Simulation summary

Ir(acac)(CO)2* → Ir(acac)(CO)* + CO* on Ir(211) with 6.6 CH3 nm⁻² preadsorbed, 1.82 nm² cell, acac: acetylacetonate; harmonic transition-state theory on RPBE//rev-vdW-DF2 (remark: may be too fast, as any rise to the separated fragments isn't counted; the reactant is unbound in this method, so this means little); log10(kf/s⁻¹) at 200 °C 11.8; log10(kf/s⁻¹) at 300 °C 12.0; log10(kf/s⁻¹) at 400 °C 12.1
the reaction BHOC(CF3)(CHC(CF3)(O))* → BOC(CF3)(CHC(CF3)(O))* + H* on Rh(100); harmonic transition-state theory on r²SCAN+rVV10//rev-vdW-DF2 (remark: the same calculation in rev-vdW-DF2 missed its lab check on barriers); log10(kf/s⁻¹) at 200 °C 10.5; log10(kf/s⁻¹) at 300 °C 11.0; log10(kf/s⁻¹) at 400 °C 11.3; common logarithm of the rate constant of the back reaction in s⁻¹ per site, at 300 °C and unit coverages 3.5
(CH3)3CNH2* → CH3C(CH2)(CH3)NH2* + H* on Mo(110) already carrying 5.3 × 10¹⁴ Br adatoms/cm², periodic surface cell of 1.12 square nanometres; harmonic transition-state theory on optB88-vdW//rev-vdW-DF2 (remark: the same calculation in rev-vdW-DF2 missed its lab check on clean surfaces' barriers; the layer rearranges into a higher form than its reference, and a lower one may exist; may be too fast, as any rise to the separated fragments isn't counted); log10(kf/s⁻¹) at 200 °C 4.3; log10(kf/s⁻¹) at 300 °C 5.7; log10(kf/s⁻¹) at 400 °C 6.8
reaction N2H4* → 2 NH2* on Ru(0001) precovered with 1.3 chd per nm², 1.59 nm² cell, chd: 1,3-cyclohexadiene; harmonic transition-state theory on rev-vdW-DF2 (remark: this method missed its lab check on clean surfaces' barriers; the search may have missed a lower arrangement of the layer); log10(kf/s⁻¹) at 200 °C 10.4; log10(kf/s⁻¹) at 300 °C 10.9; log10(kf/s⁻¹) at 400 °C 11.3; common logarithm of the rate constant of the back reaction in s⁻¹ per site, at 300 °C and unit coverages -5.4